Simulation summary

Compound & Symmetry & Case & Method & Remark & Result \\
\hline
epitaxial Mo strained to the in-plane lattice of Ta(100) & - & - & RPBE & the same calculation in r2SCAN+rVV10 missed its lab check on wetting & incremental formation energy per atom of layer 1 vs. unstrained bulk metal (negative values indicate wetting) 0.15 eV; energy per atom to add ML 2, referenced to strain-free bulk metal 0.10 eV; energy per atom to add ML 3, referenced to strain-free bulk metal 0.20 eV; Δγ for the first monolayer, bulk-metal reference 0.22 J m-2; E$_b$ per atom at 1 ML vs. free atoms (positive = bound) 5.50 eV; energy cost per atom of placing the first monolayer in the second layer, with the substrate's top layer above it -0.42 eV \\
gas-phase reaction ZnCl2 + H2O → ZnCl(OH) + HCl & - & - & transition-state theory on r2SCAN-D4//ωB97M-V & not checked against measurements; the saddle lies below the separated products; the barrier from the reactants' complex may be much higher & log10(k$_{obs}$/s⁻¹) under pseudo-first-order conditions, 100 Pa co-reactant, 200 °C -1.7; log10(k$_{obs}$/s⁻¹) under pseudo-first-order conditions, 100 Pa co-reactant, 300 °C -0.1; log10(k$_{obs}$/s⁻¹) under pseudo-first-order conditions, 100 Pa co-reactant, 400 °C 0.8 \\
alpha-quartz SiO$_2$ & P3$_2$21, no. 154 & phosphorus atom occupying a silicon lattice site neighboring hydrogen at an interstitial site, charge 0, C1 symmetry, local vibrational mode: the 3rd highest of 6, a bend or wag of H across its bond to P & r2SCAN meta-GGA & may lie within the host's longitudinal optical band & ¹⁶O → ¹⁸O isotope shift of the harmonic frequency for an O atom 1.60 Å from the defect P atom -4.6 cm^-1 \\
the reaction SiHF3* → SiF3* + H* on Si-terminated IrSi(011) (axes b < a < c) & - & - & rev-vdW-DF2 & not checked against measurements & surface reaction energy ΔE, each adsorbate in its own cell -1.28 eV \\
gaseous Ru(O)H2 & - & name: dihydridooxoruthenium & ωB97M-V//ωB97X-D3(BJ) & the singlet is spin-contaminated, so the true gap is probably about twice this & singlet–triplet splitting ΔE$_{ST}$ (singlet minus triplet, no ZPE) 0.25 eV \\
(121) twin interface in C54-phase TiSi$_2$ & - & with a the shortest axis and c the longest & r2SCAN meta-GGA & - & nearest-neighbor Si-Si distance (shortest) 2.34 angstrom; minimum Si-Ti distance 2.43 angstrom; nearest-neighbor Ti-Ti distance (shortest) 2.94 angstrom \\
free-standing (101) slab of polar orthorhombic (Pca21) Hf$_{0.5}$Zr$_{0.5}$O$_2$ with 8 cation layers & - & polar axis c, Hf and Zr in alternate planes, with 1 × (O replaced by NH) on each face per 37 Å² cell & r2SCAN+rVV10 & not checked against measurements & cation layer 1 effective coordination number (layers numbered from the +P face) 5.1; cation layer 2 effective coordination number (layers numbered from the +P face) 6.6; cation layer 3 effective coordination number (layers numbered from the +P face) 6.6; cation layer 4 effective coordination number (layers numbered from the +P face) 6.6; cation layer 5 effective coordination number (layers numbered from the +P face) 6.5; cation layer 6 effective coordination number (layers numbered from the +P face) 6.4 \\
zinc-blende Si$_{0.5}$Ge$_{0.5}$ & - & boron atom occupying a germanium lattice site neighboring hydrogen at an interstitial site, an ordered alloy, charge -1, spin 1/2, about C3v symmetry, nucleus: Si with 4 Ge at 2.40 to 2.41 Å, 6.79 Å from the atom with the most spin, mean of 3 alike & PBEsol on HSE06 geometries & this charge is never the stable one; probably depends on the cell's size & ∫(ρ↑ − ρ↓) dV over the atom's Voronoi cell 0.002 electrons \\
free-standing 2H-WSe$_2$ monolayer with Bi at the W site & - & - & rev-vdW-DF2 & such values missed their lab check & (+/0) level relative to the valence band maximum -0.05 eV; donor ionization energy (+/0) 1.65 eV; ε(+1/0) − E$_{vac}$ -5.37 eV; acceptor ionization energy (0/−) 0.77 eV; (0/−) level's depth below the conduction band minimum 0.83 eV; ε(0/-1) − E$_{vac}$ -4.55 eV \\
removal of one bromine atom from an isolated SiCl$_3$Br molecule to leave SiCl$_3$ & - & - & CCSD(T)//ωB97X-D3(BJ) & not checked against measurements & bond dissociation energy at 0 K 3.91 eV \\
loss of one O atom from adsorbed HCO to the N/Ti-terminated TiN(100) surface, leaving CH* and O* & - & - & harmonic transition-state theory on RPBE//rev-vdW-DF2 & - & log10 k$_f$(200 °C) in s⁻¹ 5.3; log10 k$_f$(300 °C) in s⁻¹ 6.6; log10 k$_f$(400 °C) in s⁻¹ 7.5; log10 of the reverse rate constant in s⁻¹ at 300 °C, per site at unit coverages 4.0 \\
bare Pt(111) slab & - & HfCl4 adsorbed on a full inhibitor layer of aniline (bound by aniline → aniline*; 1.8 per nm²), 1.67 nm² cell & rev-vdW-DF2//r2SCAN+rVV10 & not checked against measurements; it binds more strongly between the inhibitors & molecular ΔE$_{ads}$ (negative for binding) -1.12 eV \\
amorphous phase of Si$_4$O$_5$N$_2$ & - & one H2O molecule & transition-state theory on r2SCAN on r2SCAN+rVV10 geometries & not checked against measurements; a learned potential made the glass; may hold only below about 10^2 Pa; for the intact gas, which may also react with the glass; uncertain by an order of magnitude or more; a real film may be far more permeable; in some cells a lower path may be missing, or the top is approximate, as no saddle converged & log10 of the permeation coefficient in mol/(m·s·Pa) (low-pressure limit, 25 °C, median of 5 cells) -32.1 \\
surface reaction CCHCHCHC_ads → CHCHC_ads + CHC_ads on Mo$_3$Si(110), Si termination & - & - & RPBE//rev-vdW-DF2 & - & energy barrier for the surface reaction from the adsorbed initial state 1.43 eV \\
hydroxylated (111) surface of bixbyite-type Y$_2$O$_3$ with a bridging OH coverage of 3.1 nm⁻² & - & surface Y atom (bonded to 5 O; 1.2 Å below the surface's top heavy atom; one of 3 alike) & r2SCAN on r2SCAN+rVV10 geometries & - & Bader atomic charge q(Y) in the electronic ground state 2.18 e; q$_{Bader}$(Y) with the core hole (hole charge included) 2.47 e \\
N_O in low-density a-InGaZnO$_4$ (5.53 g/cm³) & - & at an O site originally bonded to In at 2.13 Å, In at 2.16 Å, In at 2.22 Å, In at 2.34 Å & HISS & a learned potential made the glass; not checked against measurements, and a related check on crystals missed; a single hole may be bound too weakly; one site in one model & donor ionization energy (+/0) 1.52 eV; (0/−) level's depth below the conduction band minimum 1.23 eV; (+/0) level relative to the valence band maximum 1.77 eV; acceptor ionization energy (0/−) 2.07 eV \\
the gas-phase dissociation HfO(OH) → Hf(OH) + O & - & - & B2GP-PLYP-D3(BJ)//ωB97X-D3(BJ) & not checked against measurements & bond dissociation energy at 0 K 7.50 eV \\
α-Al$_2$O$_3$ & R-3c, no. 167 & lanthanum atom occupying an aluminum lattice site, charge +2, spin 1, about C1 symmetry, nucleus: Al with 6 O at 1.84 to 1.98 Å, 1.88 Å from the atom with the most spin & DD-PBE0 on HSE06 geometries & - & ∫(ρ↑ − ρ↓) dV over the atom's Voronoi cell -0.005 electrons \\
amorphous InGaZnO_x (In/Ga/Zn molar ratio 10/1/1) & - & In atom (bonded to 6 O; 2.61 Å from the defect) at interstitial H (charge +1; as a hydroxyl; nearest metals Zn at 2.4 Å, In at 2.6 Å, Ga at 2.6 Å, In at 2.7 Å and In at 2.8 Å) & HSE06 on r2SCAN geometries & such values missed their lab check, which had only other elements; a learned potential made the glass; the sign means little, as η is near 1 & C_Q(¹¹⁵In) -129 MHz \\
gaseous CF3CH=CHCF3 & - & name: (E)-1,1,1,4,4,4-hexafluoro-2-butene & PBE0-D3(BJ)//ωB97X-D3(BJ) & not checked against measurements & anion vertical electron detachment energy (VEDE) 1.36 eV \\
amorphous In-Zn-O with In:Zn = 1:3 & - & Zn atom (bonded to 4 O; 3.23 Å from the defect) at an O vacancy (charge 0; the missing O was bonded to 2 In and 2 Zn; nearest metals In at 1.7 Å, Zn at 2.3 Å, In at 2.5 Å, Zn at 2.6 Å and Zn at 3.1 Å) & r2SCAN meta-GGA & such values missed their lab check; a learned potential made the glass; it may ionize in a larger cell; includes a lasting rearrangement of the glass & ⁶⁷Zn NQCC (C_Q) 23.1 MHz; quadrupolar asymmetry parameter η$_Q$ 0.56 \\
gas-phase reaction Si(CH3)2(N(CH3)2)2 + cyclo[NHSiH2NHSiH2] → Si(CH3)2(N(CH3)2)(cyclo[NSiH2NHSiH2]) + HN(CH3)2 & - & second reactant: a molecular model of a silazane ring of two Si; surface modeled: silicon nitride & ωB97M-V//ωB97X-D3(BJ) & not checked against measurements; a structure keeps a stray imaginary mode & enthalpy of reaction at 298 K -26.4 kJ/mol; Δ$_r$G(100 °C, 1 bar) -29.2 kJ/mol; Δ$_r$G(200 °C, 1 bar) -29.6 kJ/mol; Δ$_r$G(300 °C, 1 bar) -29.8 kJ/mol; Δ$_r$G(400 °C, 1 bar) -30.0 kJ/mol \\
the gas-phase reaction CrO2(OiPr)2 → CrO2H(OiPr) + Me2CO & - & - & ωB97M(2)//PBE0-D3(BJ) & not checked against measurements & ΔH‡ (298 K), one step 181.4 kJ/mol \\
dissociative electron ionisation of an isolated ZrBr$_2$ molecule into ZrBr⁺, atomic bromine and 2 outgoing electrons & - & - & B2GP-PLYP-D3(BJ)//ωB97X-D3(BJ) & not checked against measurements & thermochemical threshold E$_{th}$(0 K) 11.23 eV \\